Simulation summary

Calculations on F on the O sublattice at the 180° domain boundary on (010) in polar orthorhombic HfO2 (Pca2_1, No. 29) (sign-flipped tetragonal distortion, zero polar-layer shift, Pbca-like at the wall, q = +1, defect at x = 0.25, y = 0.25, z = 0.25 of the nonpolar parent cell, 4-fold O site, areal density 1/(53 Å²) on the wall, wall migration with oxygen passing through the plane of cations) with HSE06 on r2SCAN+rVV10 geometries (remark: not checked against measurements; uncorrected for its images' field, which can attract the wall) yield an activation energy of the single wall step that crosses the defect, taken in the easier direction of 1.024 eV, a barrier to the wall stepping through the defect in the less favorable direction of 1.063 eV, a largest overall uphill energy for the domain wall to get past the defect, easier of the two directions of 1.080 eV and an overall barrier to wall passage through the defect, higher-barrier direction of 1.080 eV. With HSE06 on r2SCAN+rVV10 geometries, we obtain for Fe substituting for Li at a (11-20)-oriented 180° domain wall in R3c LiNbO3 (Y domain wall, defect in charge state +2 at fractional (0.25, 0.25, 0.25) of the non-polar rhombohedral parent cell, 82 Å² of wall area per defect) (remark: not checked against measurements; uncorrected for its images' field, which can attract the wall) an activation energy of the single wall step that crosses the defect, taken in the easier direction of 0.755 eV, a barrier to the wall stepping through the defect in the less favorable direction of 0.838 eV, a largest overall uphill energy for the domain wall to get past the defect, easier of the two directions of 0.841 eV and an overall barrier to wall passage through the defect, higher-barrier direction of 0.868 eV. Calculations on Sc on the Hf sublattice at the 180° domain boundary on (100) in polar orthorhombic HfO2 (Pca2_1, No. 29) (with the tetragonal pattern reversed and the polar layers in register, charge -1, defect at (0, 0, 0) of the non-polar parent's cell, one defect per 51 Å² of wall, wall moving with oxygen crossing the cation plane) with LDA on r2SCAN+rVV10 geometries (remark: not checked against measurements; uncorrected for its images' field, which can attract the wall) yield an activation energy of the single wall step that crosses the defect, taken in the easier direction of 0.065 eV, a barrier to the wall stepping through the defect in the less favorable direction of 0.222 eV, a largest overall uphill energy for the domain wall to get past the defect, easier of the two directions of 0.232 eV and an overall barrier to wall passage through the defect, higher-barrier direction of 0.235 eV. With PBEsol on r2SCAN+rVV10 geometries, we obtain for a complex of one aluminum vacancy and one oxygen atom substituting for nitrogen at the (11-20)-oriented 180° domain wall of wurtzite AlN (armchair-type inversion boundary, defect complex of charge -2 at fractional coordinates (0.333, 0.667, 0) and (0.333, 0.667, -0.5) of the nonpolar parent phase, one per 107 Å² of wall, flat-wall motion imposed) (remark: not checked against measurements; the defect partly reverses its neighbours; uncorrected for its images' field, which can attract the wall) an activation energy of the single wall step that crosses the defect, taken in the easier direction of 0.821 eV, a barrier to the wall stepping through the defect in the less favorable direction of 1.155 eV, a largest overall uphill energy for the domain wall to get past the defect, easier of the two directions of 2.143 eV and an overall barrier to wall passage through the defect, higher-barrier direction of 2.981 eV. Calculations on Nb substituting for Ta at a (11-20)-oriented 180° domain wall in R3c LiTaO3 (Y domain wall, defect in charge state 0 at fractional (0, 0, 0) of the non-polar rhombohedral parent cell, 81 Å² of wall area per defect) with r2SCAN on r2SCAN+rVV10 geometries (remark: not checked against measurements) yield an activation energy of the single wall step that crosses the defect, taken in the easier direction of 0.129 eV, a barrier to the wall stepping through the defect in the less favorable direction of 0.130 eV, a largest overall uphill energy for the domain wall to get past the defect, easier of the two directions of 0.160 eV, an overall barrier to wall passage through the defect, higher-barrier direction of 0.160 eV and a pristine-wall migration barrier for the same area of wall of 0.116 eV. Calculations on Gd_Hf–V_O complex at the 180° (010) domain wall in orthorhombic Pca2_1 HfO2 (wall propagation by O passage through the cation plane, tetragonal mode flipped with zero polar-layer shift (local Pbca stacking), total defect charge +1, sites (0, 0, 0) and (0.25, -0.25, -0.25) of the nonpolar prototype cell, 3-fold O site, areal pair density 1/(53 Å²)) with HSE06 on r2SCAN+rVV10 geometries (remark: not checked against measurements; the defect partly reverses its neighbours; the defect changes its form as the wall passes; a layer can be half reversed, so the wall's places are only nominal; the defect's form is only metastable; a lower path may be missing; uncorrected for its images' field, which can attract the wall) yield an activation energy of the single wall step that crosses the defect, taken in the easier direction of 1.203 eV, a barrier to the wall stepping through the defect in the less favorable direction of 1.335 eV, a largest overall uphill energy for the domain wall to get past the defect, easier of the two directions of 1.371 eV and an overall barrier to wall passage through the defect, higher-barrier direction of 1.618 eV. Calculations on Y on the Zr sublattice at the 180° domain boundary on (100) in polar orthorhombic ZrO2 (Pca2_1, No. 29) (wall without tetragonal-mode reversal or polar-layer shift, moving with O kept inside its cation tetrahedron, one q = -1 defect per 51 Å² of wall, located at (0, 0, 0) in the non-polar parent cell) with r2SCAN on r2SCAN+rVV10 geometries (remark: not checked against measurements; the fixed cell favours places midway through a step; depends on the cell's width; uncorrected for its images' field, which can attract the wall) yield an activation energy of the single wall step that crosses the defect, taken in the easier direction of 0.016 eV, a barrier to the wall stepping through the defect in the less favorable direction of 0.018 eV, a largest overall uphill energy for the domain wall to get past the defect, easier of the two directions of 0.245 eV and an overall barrier to wall passage through the defect, higher-barrier direction of 0.250 eV. Calculations on polar orthorhombic Pca2₁ Hf0.5Zr0.5O2 with an O vacancy at the 180° domain wall on (110) (with the tetragonal pattern reversed and the polar layers in register, cations ordered in planes that alternate along c, charge 0, defect at (0.25, 0.25, 0.25) of the non-polar parent's cell, 4-fold O site, one defect per 74 Å² of wall, wall moving with oxygen crossing the cation plane) with LDA on r2SCAN+rVV10 geometries (remark: not checked against measurements; depends on the cell's width) yield an activation energy of the single wall step that crosses the defect, taken in the easier direction of 0.213 eV, a barrier to the wall stepping through the defect in the less favorable direction of 0.278 eV, a largest overall uphill energy for the domain wall to get past the defect, easier of the two directions of 0.310 eV, an overall barrier to wall passage through the defect, higher-barrier direction of 0.347 eV and a pristine-wall migration barrier for the same area of wall of 0.257 eV. Calculations on wurtzite AlN with a nitrogen vacancy at a 180° domain wall on the (11-20) plane (armchair 180° wall, charge state +3, A = 107 Å² per defect, wall moved as a whole and held flat) with LDA on r2SCAN+rVV10 geometries (remark: not checked against measurements; uncorrected for its images' field, which can attract the wall) yield an activation energy of the single wall step that crosses the defect, taken in the easier direction of 1.534 eV, a barrier to the wall stepping through the defect in the less favorable direction of 1.534 eV, a largest overall uphill energy for the domain wall to get past the defect, easier of the two directions of 2.324 eV and an overall barrier to wall passage through the defect, higher-barrier direction of 2.581 eV. With HSE06 on r2SCAN+rVV10 geometries, we obtain for Mg-for-Al substitution at the (10-10) 180° domain wall of wurtzite-structure AlN (inversion boundary IDB* with zigzag structure, defect with q = -1, periodic wall area 185 Å² per defect, wall moved without bending) (remark: not checked against measurements; uncorrected for its images' field, which can attract the wall) an activation energy of the single wall step that crosses the defect, taken in the easier direction of 5.597 eV, a barrier to the wall stepping through the defect in the less favorable direction of 5.799 eV, a largest overall uphill energy for the domain wall to get past the defect, easier of the two directions of 6.030 eV and an overall barrier to wall passage through the defect, higher-barrier direction of 6.030 eV. With PBEsol on r2SCAN+rVV10 geometries, we obtain for Nb-for-Ga substitution at the (10-10) 180° domain wall of wurtzite-structure GaN (inversion boundary IDB* with zigzag structure, defect with q = +2, periodic wall area 99 Å² per defect, wall moved without bending) (remark: not checked against measurements; uncorrected for its images' field, which can attract the wall) an activation energy of the single wall step that crosses the defect, taken in the easier direction of 2.587 eV, a barrier to the wall stepping through the defect in the less favorable direction of 2.767 eV, a largest overall uphill energy for the domain wall to get past the defect, easier of the two directions of 3.505 eV and an overall barrier to wall passage through the defect, higher-barrier direction of 3.547 eV. Calculations on H on the O sublattice at the 180° domain boundary on (010) in polar orthorhombic HfO2 (Pca2_1, No. 29) (no sign change of the tetragonal X2⁻ mode, polar layers in register, net charge +1, defect at fractional position (0.25, 0.75, 0.25) of the nonpolar parent, O site with CN = 3, wall area 53 Å² per defect, wall migration by the shift-inside path (O stays in its cation tetrahedron)) with r2SCAN+rVV10 (remark: not checked against measurements; uncorrected for its images' field, which can attract the wall) yield an activation energy of the single wall step that crosses the defect, taken in the easier direction of 0.117 eV, a barrier to the wall stepping through the defect in the less favorable direction of 0.117 eV, a largest overall uphill energy for the domain wall to get past the defect, easier of the two directions of 0.308 eV and an overall barrier to wall passage through the defect, higher-barrier direction of 0.315 eV. Calculations on Zr substituting for Nb at a (11-20)-oriented 180° domain wall in R3c LiNbO3 (Y domain wall, defect in charge state -1 at fractional (0.5, 0.5, 0.5) of the non-polar rhombohedral parent cell, 82 Å² of wall area per defect) with r2SCAN+rVV10 (remark: not checked against measurements; uncorrected for its images' field, which can attract the wall) yield an activation energy of the single wall step that crosses the defect, taken in the easier direction of 0.131 eV, a barrier to the wall stepping through the defect in the less favorable direction of 0.131 eV, a largest overall uphill energy for the domain wall to get past the defect, easier of the two directions of 0.313 eV and an overall barrier to wall passage through the defect, higher-barrier direction of 0.314 eV. Calculations on B-for-Al substitution at the (21-30) 180° domain wall of wurtzite-structure AlN (defect of charge 0, one per 81 Å² of domain wall, -2% biaxial strain at right angles to the polar axis, IDB* advancing by moving its pre-existing kinks (one every 2½ cells)) with r2SCAN+rVV10 (remark: not checked against measurements) yield an activation energy of the single wall step that crosses the defect, taken in the easier direction of 0.846 eV, a barrier to the wall stepping through the defect in the less favorable direction of 0.850 eV, a largest overall uphill energy for the domain wall to get past the defect, easier of the two directions of 1.554 eV, an overall barrier to wall passage through the defect, higher-barrier direction of 1.555 eV and a pristine-wall migration barrier for the same area of wall of 1.251 eV. With r2SCAN on r2SCAN+rVV10 geometries, we obtain for polar orthorhombic Pca2₁ HfO2 with an O vacancy at the 180° domain wall on (010) (with the tetragonal pattern reversed and the polar layers in register, which is locally Pbca, charge +2, defect at (0.25, 0.75, 0.25) of the non-polar parent's cell, 3-fold O site, one defect per 53 Å² of wall, wall moving with oxygen staying in its cation tetrahedron) (remark: not checked against measurements; the top may be too high, as the path runs back on itself; uncorrected for its images' field, which can attract the wall) an activation energy of the single wall step that crosses the defect, taken in the easier direction of 0.632 eV, a barrier to the wall stepping through the defect in the less favorable direction of 0.711 eV, a largest overall uphill energy for the domain wall to get past the defect, easier of the two directions of 2.162 eV and an overall barrier to wall passage through the defect, higher-barrier direction of 2.162 eV. Calculations on Sc-for-Al substitution at the (10-10) 180° domain wall of wurtzite-structure AlN (zigzag inversion domain boundary IDB*, -2% biaxial strain in the basal plane, charge state 0, one defect per 92 Å² of wall area, wall kept planar as it moves) with HSE06 on r2SCAN+rVV10 geometries (remark: not checked against measurements) yield an activation energy of the single wall step that crosses the defect, taken in the easier direction of 3.832 eV, a barrier to the wall stepping through the defect in the less favorable direction of 3.885 eV, a largest overall uphill energy for the domain wall to get past the defect, easier of the two directions of 3.884 eV, an overall barrier to wall passage through the defect, higher-barrier direction of 3.903 eV and a pristine-wall migration barrier for the same area of wall of 3.769 eV. With r2SCAN on r2SCAN+rVV10 geometries, we obtain for N in place of O at the 180° domain wall on (010) in polar orthorhombic (Pca21) HfO2 (with the tetragonal pattern kept and the polar layers in register, charge -1, defect at (0.25, 0.75, 0.25) of the non-polar parent's cell, 3-fold O site, one defect per 106 Å² of wall, wall moving with oxygen staying in its cation tetrahedron) (remark: not checked against measurements; uncorrected for its images' field, which can attract the wall) an activation energy of the single wall step that crosses the defect, taken in the easier direction of 0.288 eV, a barrier to the wall stepping through the defect in the less favorable direction of 0.289 eV, a largest overall uphill energy for the domain wall to get past the defect, easier of the two directions of 0.689 eV and an overall barrier to wall passage through the defect, higher-barrier direction of 0.691 eV. Calculations on H on the O sublattice at the 180° domain boundary on (010) in polar orthorhombic Hf0.5Zr0.5O2 (Pca2_1, No. 29) (opposite sign of tetragonal distortion in the two domains, no polar-layer offset, local Pbca structure, cations layered along [001], defect of charge +1 at fractional coordinates (0.25, 0.25, 0.25) of the paraelectric parent, 4-coordinated oxygen site, wall area 53 Å² per defect, oxygen crosses the cation plane as the wall moves) with HSE06 on r2SCAN+rVV10 geometries (remark: not checked against measurements; uncorrected for its images' field, which can attract the wall) yield an activation energy of the single wall step that crosses the defect, taken in the easier direction of 1.019 eV, a barrier to the wall stepping through the defect in the less favorable direction of 1.054 eV, a largest overall uphill energy for the domain wall to get past the defect, easier of the two directions of 1.077 eV and an overall barrier to wall passage through the defect, higher-barrier direction of 1.085 eV. With r2SCAN on r2SCAN+rVV10 geometries, we obtain for wurtzite GaN with a nitrogen vacancy at a 180° domain wall on the (21-30) plane (IDB* domain wall, kink-to-kink distance 2½ cells, step carried by the kinks already present, charge state q = +1, planar defect density of 1 per 87 Å² of wall) (remark: not checked against measurements; uncorrected for its images' field, which can attract the wall) an activation energy of the single wall step that crosses the defect, taken in the easier direction of 0.729 eV, a barrier to the wall stepping through the defect in the less favorable direction of 0.729 eV, a largest overall uphill energy for the domain wall to get past the defect, easier of the two directions of 1.437 eV and an overall barrier to wall passage through the defect, higher-barrier direction of 1.437 eV. With r2SCAN+rVV10, we obtain for Be-for-Al substitution at the (21-30) 180° domain wall of wurtzite-structure AlN (IDB* domain wall, kink-to-kink distance 2½ cells, step carried by the kinks already present, charge state q = -1, planar defect density of 1 per 82 Å² of wall) (remark: not checked against measurements; uncorrected for its images' field, which can attract the wall) an activation energy of the single wall step that crosses the defect, taken in the easier direction of 0.910 eV, a barrier to the wall stepping through the defect in the less favorable direction of 0.911 eV, a largest overall uphill energy for the domain wall to get past the defect, easier of the two directions of 1.180 eV and an overall barrier to wall passage through the defect, higher-barrier direction of 1.203 eV. With LDA on r2SCAN+rVV10 geometries, we obtain for Ti on the Zr sublattice at the 180° domain boundary on (010) in polar orthorhombic ZrO2 (Pca2_1, No. 29) (defect of charge 0 at (0, 0, 0) in paraelectric parent coordinates, one per 54 Å² of Pbca-like wall, tetragonal pattern inverted, polar layers unshifted, oxygen traversing the cation plane as the wall advances) (remark: not checked against measurements) an activation energy of the single wall step that crosses the defect, taken in the easier direction of 0.578 eV, a barrier to the wall stepping through the defect in the less favorable direction of 0.612 eV, a largest overall uphill energy for the domain wall to get past the defect, easier of the two directions of 0.738 eV, an overall barrier to wall passage through the defect, higher-barrier direction of 0.744 eV and a pristine-wall migration barrier for the same area of wall of 0.690 eV. With HSE06 on r2SCAN+rVV10 geometries, we obtain for As in place of N at the 180° domain wall on (10-10) in wurtzite AlN (the zigzag inversion boundary IDB*, charge 0, one defect per 93 Å² of wall, wall moving held flat) (remark: not checked against measurements) an activation energy of the single wall step that crosses the defect, taken in the easier direction of 3.274 eV, a barrier to the wall stepping through the defect in the less favorable direction of 3.293 eV, a largest overall uphill energy for the domain wall to get past the defect, easier of the two directions of 3.417 eV, an overall barrier to wall passage through the defect, higher-barrier direction of 3.455 eV and a pristine-wall migration barrier for the same area of wall of 3.071 eV. With r2SCAN on r2SCAN+rVV10 geometries, we obtain for Nb on the Hf sublattice at the 180° domain boundary on (010) in polar orthorhombic HfO2 (Pca2_1, No. 29) (defect of charge +1 at (0, 0, 0) in paraelectric parent coordinates, one per 53 Å² of Pbca-like wall, tetragonal pattern inverted, polar layers unshifted, oxygen traversing the cation plane as the wall advances) (remark: not checked against measurements; uncorrected for its images' field, which can attract the wall) an activation energy of the single wall step that crosses the defect, taken in the easier direction of 0.847 eV, a barrier to the wall stepping through the defect in the less favorable direction of 0.851 eV, a largest overall uphill energy for the domain wall to get past the defect, easier of the two directions of 1.000 eV and an overall barrier to wall passage through the defect, higher-barrier direction of 1.000 eV. With HSE06 on r2SCAN+rVV10 geometries, we obtain for Ta-for-Ga substitution at the (21-30) 180° domain wall of wurtzite-structure GaN (IDB* domain wall, kink-to-kink distance 2½ cells, step carried by the kinks already present, charge state q = +2, planar defect density of 1 per 87 Å² of wall) (remark: not checked against measurements; uncorrected for its images' field, which can attract the wall) an activation energy of the single wall step that crosses the defect, taken in the easier direction of 0.697 eV, a barrier to the wall stepping through the defect in the less favorable direction of 0.700 eV, a largest overall uphill energy for the domain wall to get past the defect, easier of the two directions of 1.334 eV and an overall barrier to wall passage through the defect, higher-barrier direction of 1.334 eV. With PBEsol on r2SCAN+rVV10 geometries, we obtain for Gd on the Zr sublattice at the 180° domain boundary on (010) in polar orthorhombic ZrO2 (Pca2_1, No. 29) (wall without tetragonal-mode reversal or polar-layer shift, moving with O kept inside its cation tetrahedron, one q = -1 defect per 54 Å² of wall, located at (0, 0, 0) in the non-polar parent cell) (remark: not checked against measurements; the wall slides freely from some places; uncorrected for its images' field, which can attract the wall) an activation energy of the single wall step that crosses the defect, taken in the easier direction of 0.081 eV, a barrier to the wall stepping through the defect in the less favorable direction of 0.203 eV, a largest overall uphill energy for the domain wall to get past the defect, easier of the two directions of 0.286 eV and an overall barrier to wall passage through the defect, higher-barrier direction of 0.345 eV. Calculations on Si-for-Al substitution at the (10-10) 180° domain wall of wurtzite-structure AlN (zigzag inversion domain boundary IDB*, -2% biaxial strain in the basal plane, charge state +1, one defect per 92 Å² of wall area, wall kept planar as it moves) with PBEsol on r2SCAN+rVV10 geometries (remark: not checked against measurements; uncorrected for its images' field, which can attract the wall) yield an activation energy of the single wall step that crosses the defect, taken in the easier direction of 3.981 eV, a barrier to the wall stepping through the defect in the less favorable direction of 4.104 eV, a largest overall uphill energy for the domain wall to get past the defect, easier of the two directions of 3.996 eV and an overall barrier to wall passage through the defect, higher-barrier direction of 4.104 eV. Calculations on Zr on the Hf sublattice at the 180° domain boundary on (010) in polar orthorhombic HfO2 (Pca2_1, No. 29) (with the tetragonal pattern kept and the polar layers in register, at -1% biaxial strain across the polar axis, charge 0, defect at (0, 0, 0) of the non-polar parent's cell, one defect per 53 Å² of wall, wall moving with oxygen staying in its cation tetrahedron) with PBEsol on r2SCAN+rVV10 geometries (remark: not checked against measurements) yield an activation energy of the single wall step that crosses the defect, taken in the easier direction of 0.143 eV, a barrier to the wall stepping through the defect in the less favorable direction of 0.175 eV, a largest overall uphill energy for the domain wall to get past the defect, easier of the two directions of 0.211 eV, an overall barrier to wall passage through the defect, higher-barrier direction of 0.213 eV and a pristine-wall migration barrier for the same area of wall of 0.182 eV. With r2SCAN+rVV10, we obtain for Al on the Hf sublattice at the 180° domain boundary on (010) in polar orthorhombic HfO2 (Pca2_1, No. 29) (with the tetragonal pattern reversed and the polar layers in register, which is locally Pbca, charge -1, defect at (0, 0, 0) of the non-polar parent's cell, one defect per 53 Å² of wall, wall moving with oxygen staying in its cation tetrahedron) (remark: not checked against measurements; uncorrected for its images' field, which can attract the wall) an activation energy of the single wall step that crosses the defect, taken in the easier direction of 1.799 eV, a barrier to the wall stepping through the defect in the less favorable direction of 2.035 eV, a largest overall uphill energy for the domain wall to get past the defect, easier of the two directions of 2.135 eV and an overall barrier to wall passage through the defect, higher-barrier direction of 2.135 eV. Calculations on C-for-N substitution at the (11-20) 180° domain wall of wurtzite-structure AlN (armchair 180° wall, charge state -1, A = 107 Å² per defect, wall moved as a whole and held flat) with r2SCAN on r2SCAN+rVV10 geometries (remark: not checked against measurements; uncorrected for its images' field, which can attract the wall) yield an activation energy of the single wall step that crosses the defect, taken in the easier direction of 1.894 eV, a barrier to the wall stepping through the defect in the less favorable direction of 1.894 eV, a largest overall uphill energy for the domain wall to get past the defect, easier of the two directions of 2.096 eV and an overall barrier to wall passage through the defect, higher-barrier direction of 2.096 eV. Calculations on Sc on the Hf sublattice at the 180° domain boundary on (010) in polar orthorhombic Hf0.5Zr0.5O2 (Pca2_1, No. 29) (with tetragonal displacements inverted across the wall and no slip of the polar layers, giving local Pbca order, alternating cation planes normal to c, charge state -1, defect occupying (0, 0, 0) in reduced coordinates of the nonpolar parent, 53 Å² of wall per defect, wall motion taking oxygen across the cation plane) with r2SCAN+rVV10 (remark: not checked against measurements; uncorrected for its images' field, which can attract the wall) yield an activation energy of the single wall step that crosses the defect, taken in the easier direction of 0.802 eV, a barrier to the wall stepping through the defect in the less favorable direction of 0.811 eV, a largest overall uphill energy for the domain wall to get past the defect, easier of the two directions of 0.802 eV and an overall barrier to wall passage through the defect, higher-barrier direction of 0.811 eV. Calculations on Al_Zr–V_O complex at the 180° (010) domain wall in orthorhombic Pca2_1 ZrO2 (wall propagation by O passage through the cation plane, tetragonal mode flipped with zero polar-layer shift (local Pbca stacking), total defect charge +1, sites (0, 0, 0) and (0.25, -0.25, 0.25) of the nonpolar prototype cell, 3-fold O site, areal pair density 1/(54 Å²)) with PBEsol on r2SCAN+rVV10 geometries (remark: not checked against measurements; a lower path may be missing; uncorrected for its images' field, which can attract the wall) yield an activation energy of the single wall step that crosses the defect, taken in the easier direction of 0.761 eV, a barrier to the wall stepping through the defect in the less favorable direction of 0.872 eV, a largest overall uphill energy for the domain wall to get past the defect, easier of the two directions of 0.888 eV and an overall barrier to wall passage through the defect, higher-barrier direction of 0.888 eV. Calculations on N on the O sublattice at the 180° domain boundary on (010) in polar orthorhombic Hf0.5Zr0.5O2 (Pca2_1, No. 29) (with the tetragonal pattern reversed and the polar layers in register, which is locally Pbca, cations ordered in planes that alternate along c, at +1% biaxial strain across the polar axis, charge -1, defect at (0.25, 0.75, 0.25) of the non-polar parent's cell, 3-fold O site, one defect per 53 Å² of wall, wall moving with oxygen crossing the cation plane) with r2SCAN+rVV10 (remark: not checked against measurements; uncorrected for its images' field, which can attract the wall) yield an activation energy of the single wall step that crosses the defect, taken in the easier direction of 0.773 eV, a barrier to the wall stepping through the defect in the less favorable direction of 0.831 eV, a largest overall uphill energy for the domain wall to get past the defect, easier of the two directions of 0.838 eV and an overall barrier to wall passage through the defect, higher-barrier direction of 0.868 eV.